First-principles data

| formula | symmetry | case | functional | work function [eV] | measured |
|---|---|---|---|---|---|
| fluorite-type cobalt disilicide (1 1 0) | Fm3̄m | 11.4-Å-thick slab | PBE | 4.86 | CoSi2 (Fm-3m): work function 4.55 eV (polycrystal) |
| BaSi | Cmcm | (001) surface, 22.5 Å film | rSCAN | 2.45 | - |